monoclinic HfO₂ [P2₁/c], Si-on-Hf substitution adjacent to a La-on-Hf substitution, charge 0, spin 1/2, about C1 symmetry, nucleus: Si with 5 O at 1.67 to 1.84 Å, part of the defect, 2.99 Å from the atom with the most spin | DD-PBE0 on HSE06 geometries (remark: a lower, rearranged state exists) | net spin on the atom (in its Voronoi cell) -0.003 electrons